Calculated properties

Compound, Symmetry, Case, Functional, Remark, Result, experimental value
ordered In0.25Al0.75N, P3m1, "neutral O in an interstitial position (O(i)), 32-atom cell", PBE0, -, calculated width of the largest electronic gap close to EF 3.281 eV; calculated highest occupied to lowest unoccupied eigenvalue gap 3.281 eV, -
Bi2Sb2TeSe5, -, 2D sheet, PBE+D3(BJ), -, calculated bandgap energy 0.7 eV, -
m-zirconium(IV) oxide(001) surface, -, 7.8 Å film, HSE06@PBE, -, ionization potential 8.4 eV, -
CsCl-type iron monoaluminide, -, "neutral antisite Al on the Fe sublattice (Al(Fe)), 32-atom cell, Fe-rich", PET-OMat-S (machine-learned potential), -, E_form 1.4 eV, -
PdPt2Co3O6, C2/m, -, DFT-LDA, -, cell volume per atom 10 A^3/atom, -
PbSi2Ge3, Imm2, "(010) surface, 12.2 Å film", GGA-PBE, doubtful: it includes the strain energy of another functional's geometry, γ_surf 0.9 J/m², -
SnPbO2, P4mm, "neutral antisite Sn on the Pb sublattice (Sn(Pb)), 32-atom cell, from the pure elements", SevenNet-0 (machine-learned potential), doubtful: it includes the strain energy of another functional's geometry, E_form -0.3 eV, -
Ni3Co, P63/mmc, -, DFT-LDA, -, net spin moment 0.9 μB/atom, "Ni3Co (Fm-3m): saturation moment per atom 0.9 μB (extrapolated to 0 K and infinite field, magnetic induction)"
MgCdS2, P3m1, "(11-20) surface, 8.2 Å film", GGA-PBEsol, -, ionization potential 6.4 eV, -
Al3Ga2P3As2, Imm2, -, PET-MAD-S 1.6 (machine-learned potential), -, Hill shear modulus 44.71 GPa; polycrystalline Young's modulus (Hill) 111.4 GPa, -
HgCdSeTe(11-20) surface, P3m1, 8.8 Å film, DFT-LDA, -, electron affinity (EA) 4.6 eV, -
Ti3MoCN, Imm2, -, PET-OMat-S (machine-learned potential), -, compression modulus 172 GPa, -
ordered ZnS0.75Se0.25, Amm2, "neutral missing Se atom (v(Se)), 48-atom cell", HSE06+D3(BJ), -, calculated width of the largest electronic gap close to EF 2.918 eV; calculated highest occupied to lowest unoccupied eigenvalue gap 2.918 eV, -
epsilon-InSe, P-6m2, "sheet, 2 layers", PET-MAD-S 1.6+D3(BJ) (machine-learned potential), -, energy of cleavage 0.3 J/m², -
Li2AgSn, F-43m, "Au substituting for Ag, 1 in 8", PW91, -, electronic density of states near the Fermi level (within about 0.4 eV) 0.254 states/eV per atom, -
dipotassium selenide, I4/mmm, "Bi-on-Se substitution (Bi(Se)), under +1.5% of biaxial strain in the (001) plane, 1 in 8", BLYP+D3(BJ), -, total magnetic moment per cell 1 μB; largest single-site spin moment (m_max) 0.672 μB, -
ε-iron monosilicide, P213, -, r²SCAN+rVV10, -, calculated bandgap energy 0.3 eV, "band gap 0.06 eV (ε, B20)"
MgZnO2, P3m1, "neutral O vacancy (next to 1 Mg and 3 Zn), under -4.5% of biaxial strain in the (0001) plane, 36-atom cell", HSE06@PBE, -, calculated width of the largest electronic gap close to EF 3.487 eV; calculated highest occupied to lowest unoccupied eigenvalue gap 3.487 eV, "Mg0.5Zn0.5O (alloy): band gap 4.5 eV (film, metastable solid solution)"
ferroelectric lithium metaniobate(11-20) surface, -, 10.3 Å film, HSE06@PBE, -, calculated bandgap energy 5.1 eV, "bulk LiNbO3 (trigonal, R3c): band gap 4.2 eV (single crystal)"
δ1-molybdenum mononitride(11-20) surface, -, 5.7 Å film, GGA-PBEsol, doubtful: it includes the strain energy of another functional's geometry, γ_surf 2.2 J/m², -
rock-salt RbCl, Fm-3m, "(001) surface, 6.5 Å film", vdW-DF-cx, doubtful: it includes the strain energy of another functional's geometry, γ_surf 0.2 J/m², -
rhombohedral elemental bismuth, -, -, PBE+D3(BJ), doubtful, electronic density of states near the Fermi level (within about 0.2 eV) 0.077 states/eV per atom, -
AlInScN3, P3m1, "neutral missing Al atom (v(Al)), 24-atom cell", r2SCAN meta-GGA, "doubtful: the moment doesn't fit the electron count, so bands are partly filled on this k-mesh", calculated width of the largest electronic gap close to EF 1.619 eV; calculated highest occupied to lowest unoccupied eigenvalue gap 0.000 eV, -
η-Zn2Mg, -, -, GGA-PBEsol, -, electronic density of states near the Fermi level (within about 0.4 eV) 0.249 states/eV per atom, -
Pd5Fe, Cm, -, EAM (force field), -, cell volume per atom 14 A^3/atom, -
LiC, Immm, "B substituting for C, 1 in 16", GGA-PBEsol, -, total magnetic moment per cell 1 μB; largest single-site spin moment (m_max) 0.340 μB, -
Ge3Si3N8, Pm, "neutral Ge vacancy (site 1 of 3), 28-atom cell", TPSS, -, calculated width of the largest electronic gap close to EF 2.358 eV; calculated highest occupied to lowest unoccupied eigenvalue gap 0.000 eV, -
NiFe2, C2/m, -, GGA-PBEsol, -, shortest nearest-neighbor distance 2.447 angstrom, -
Al2Hf5C3, R-3m, -, GGA-PBE, -, E_form -0.8 eV per atom, -
GaInPSb, R3m, -, RPBE, doubtful: it includes the strain energy of another functional's geometry, E_form -0.1 eV per atom, -
Pb6SeS5, C2/m, "(010) surface, 6.4 Å film", GGA-PBE, -, electron work function 4.3 eV, -
Zn2MgO3, P2/m, -, GGA-PBE, -, a 5.270 angstrom; lattice parameter b 3.049 angstrom; c lattice constant 7.456 angstrom, -